At the DFT-HSE06 level, iron substituting for silicon (Fe_Si) in 4H-SiC (most stable configuration of each charge state) (remark: not checked against measurements) shows a relaxation volume (charge -1, Fermi level at the valence band top) of 4.7 Å³, a relaxation volume (charge -1, Fermi level at the conduction band bottom) of 4.4 Å³, a slope of the formation energy with tensile biaxial strain in the (001) plane (charge -1, Fermi level at the valence band top) of -92 meV/% and a slope of the formation energy with tensile strain under uniaxial stress along [100] (charge -1, Fermi level at the valence band top) of -36 meV/%.
According to DFT-PBEsol, ruthenium at an interstitial site (Ru_i) in monoclinic HfO2 [P2_1/c] (at the global minimum of its migration energy profile) (remark: not checked against measurements) has a relaxation volume (charge +1, Fermi level at the valence band top) of 9.5 Å³ and a relaxation volume (charge +1, Fermi level at the conduction band bottom) of 11.0 Å³.
According to DD-r2SCAN, the tungsten–lithium complex (W_In–Li_Zn) in InGaZnO4 [P2/m] (cation-ordered structure, lowest-energy configuration for each charge state) (remark: not checked against measurements) has a relaxation volume (charge +1, Fermi level at the valence band top) of -2.7 Å³ and a relaxation volume (charge +1, Fermi level at the conduction band bottom) of 1.0 Å³.
At the DD-r2SCAN level, the hydrogen–carbon complex (H_i–C_Si) in α-quartz SiO2 [P3_221] (most stable configuration of each charge state) (remark: not checked against measurements) shows a relaxation volume (charge +1, Fermi level at the valence band top) of -16.6 Å³, a relaxation volume (charge +1, Fermi level at the conduction band bottom) of 4.1 Å³, a slope of the formation energy with tensile biaxial strain in the (001) plane (charge +1, Fermi level at the valence band top) of 76 meV/%, a slope of the formation energy with tensile strain under uniaxial stress along [100] (charge +1, Fermi level at the valence band top, minimum over orientations) of 0 meV/% and a slope of the formation energy with tensile strain under uniaxial stress along [100] (charge +1, Fermi level at the valence band top, maximum over orientations) of 84 meV/%.
At the DFT-r2SCAN level, Nb on Zr's site in monoclinic ZrO2 [P21/c] (in its lowest form at each charge) (remark: not checked against measurements) shows a relaxation volume (charge +1, Fermi level at the valence band top) of -4.7 Å³, a relaxation volume (charge +1, Fermi level at the conduction band bottom) of -4.6 Å³, a slope of the formation energy with tensile biaxial strain in the (001) plane (charge +1, Fermi level at the valence band top) of 103 meV/% and a slope of the formation energy with tensile strain under uniaxial stress along [100] (charge +1, Fermi level at the valence band top) of 60 meV/%.
At the DFT-r2SCAN level, the hydrogen–carbon complex (H_i–C_Si) in diamond cubic Si (most stable configuration of each charge state) shows a relaxation volume (charge -1, Fermi level at the valence band top) of -12.5 Å³, a relaxation volume (charge -1, Fermi level at the conduction band bottom) of -9.7 Å³, a slope of the formation energy with tensile biaxial strain in the (001) plane (charge -1, Fermi level at the valence band top) of 96 meV/%, a slope of the formation energy with tensile strain under uniaxial stress along [110] (charge -1, Fermi level at the valence band top, minimum over orientations) of -27 meV/% and a slope of the formation energy with tensile strain under uniaxial stress along [110] (charge -1, Fermi level at the valence band top, maximum over orientations) of 117 meV/%.
According to DFT-HSE06, calcium substituting for aluminum (Ca_Al) in w-AlN (most stable configuration of each charge state) (remark: not checked against measurements) has a relaxation volume (charge -1, Fermi level at the valence band top) of 12.7 Å³, a relaxation volume (charge -1, Fermi level at the conduction band bottom) of 5.7 Å³, a slope of the formation energy with tensile biaxial strain in the (001) plane (charge -1, Fermi level at the valence band top) of -396 meV/% and a slope of the formation energy with tensile strain under uniaxial stress along [100] (charge -1, Fermi level at the valence band top) of -141 meV/%.
At the DFT-HSE06 level, copper on a lattice site (Cu_Ge) in diamond-cubic Ge (most stable configuration of each charge state) shows a relaxation volume (charge -2, Fermi level at the valence band top) of -1.0 Å³, a relaxation volume (charge -2, Fermi level at the conduction band bottom) of -17.2 Å³, a slope of the formation energy with tensile biaxial strain in the (001) plane (charge -2, Fermi level at the valence band top, minimum over orientations) of -60 meV/%, a slope of the formation energy with tensile biaxial strain in the (001) plane (charge -2, Fermi level at the valence band top, maximum over orientations) of 39 meV/%, a slope of the formation energy with tensile strain under uniaxial stress along [110] (charge -2, Fermi level at the valence band top, minimum over orientations) of -30 meV/% and a slope of the formation energy with tensile strain under uniaxial stress along [110] (charge -2, Fermi level at the valence band top, maximum over orientations) of 19 meV/%.
According to DFT-HSE06, copper substituting for gallium (Cu_Ga) in zincblende GaAs (most stable configuration of each charge state) has a relaxation volume (charge -2, Fermi level at the valence band top) of -3.4 Å³, a relaxation volume (charge -2, Fermi level at the conduction band bottom) of -40.9 Å³, a slope of the formation energy with tensile biaxial strain in the (001) plane (charge -2, Fermi level at the valence band top) of 17 meV/% and a slope of the formation energy with tensile strain under uniaxial stress along [110] (charge -2, Fermi level at the valence band top) of 9 meV/%.
According to DFT-r2SCAN, Al vacancy in Al3Ti [I4/mmm] (the 4d Al site, D022 structure) has a relaxation volume (256-site supercell) of -2.1 Å³ and a distance from the vacant site to the nearest Al atom of 2.67 Å.
At the DFT-PBEsol level, C on O's site next to a vacancy of O in β-Ga2O3 [C2/m] (in the lowest form on its migration path) (remark: a rival form or path lies close; not checked against measurements) shows a relaxation volume (charge 0) of 9.7 Å³.
According to DFT-r2SCAN, C migration by the interstitial mechanism in TaN [P-6m2] (at rest C takes a site of N and pushes that atom out, at the highest saddle for diffusion in three dimensions, C next to 3 Ta and 3 N) (remark: rough, from a coarse k-mesh) has a relaxation volume of 10.7 Å³.
At the DFT-PBEsol level, magnesium on a lattice site (Mg_Ru) in hexagonal close-packed Ru (remark: this method missed its lab check) shows a relaxation volume of 2.4 Å³, a slope of the formation energy with tensile biaxial strain in the (001) plane of -31 meV/% and a slope of the formation energy with tensile strain under uniaxial stress along [100] of -12 meV/%.
According to DD-r2SCAN, the boron–arsenic complex (B_Ga–As_N) in alpha-GaN (most stable configuration of each charge state) (remark: not checked against measurements) has a relaxation volume (charge +1, Fermi level at the valence band top) of 5.1 Å³, a relaxation volume (charge +1, Fermi level at the conduction band bottom) of 11.1 Å³, a slope of the formation energy with tensile biaxial strain in the (001) plane (charge +1, Fermi level at the valence band top) of -122 meV/%, a slope of the formation energy with tensile strain under uniaxial stress along [100] (charge +1, Fermi level at the valence band top, minimum over orientations) of -49 meV/% and a slope of the formation energy with tensile strain under uniaxial stress along [100] (charge +1, Fermi level at the valence band top, maximum over orientations) of -26 meV/%.
According to DD-r2SCAN, the nitrogen–fluorine complex (N_O–F_O) in theta-Al2O3 (most stable configuration of each charge state) (remark: not checked against measurements) has a relaxation volume (charge 0) of 4.2 Å³, a slope of the formation energy with tensile biaxial strain in the (001) plane (charge 0) of -101 meV/% and a slope of the formation energy with tensile strain under uniaxial stress along [100] (charge 0) of -26 meV/%.
According to DFT-r2SCAN, Ir on C's site in C [Fd-3m] (in its lowest form at each charge) has a relaxation volume (charge -1, Fermi level at the valence band top) of 14.6 Å³, a relaxation volume (charge -1, Fermi level at the conduction band bottom) of 13.8 Å³, a slope of the formation energy with tensile biaxial strain in the (001) plane (charge -1, Fermi level at the valence band top) of -735 meV/%, a slope of the formation energy with tensile strain under uniaxial stress along [110] (charge -1, Fermi level at the valence band top, minimum over orientations) of -413 meV/% and a slope of the formation energy with tensile strain under uniaxial stress along [110] (charge -1, Fermi level at the valence band top, maximum over orientations) of -313 meV/%.
According to DFT-HSE06, the vacancy–fluorine complex (V_N–F_O) in sinoite (Si2N2O) (most stable configuration of each charge state) (remark: not checked against measurements) has a relaxation volume (charge -2, Fermi level at the valence band top) of 0.1 Å³, a relaxation volume (charge -2, Fermi level at the conduction band bottom) of -18.5 Å³, a slope of the formation energy with tensile biaxial strain in the (001) plane (charge -2, Fermi level at the valence band top) of -120 meV/% and a slope of the formation energy with tensile strain under uniaxial stress along [100] (charge -2, Fermi level at the valence band top) of -36 meV/%.
According to DFT-PBEsol, chromium on a lattice site (Cr_Au) in fcc Au (remark: this method missed its lab check) has a relaxation volume of -2.2 Å³, a slope of the formation energy with tensile biaxial strain in the (111) plane of 15 meV/% and a slope of the formation energy with tensile strain under uniaxial stress along [100] of 2 meV/%.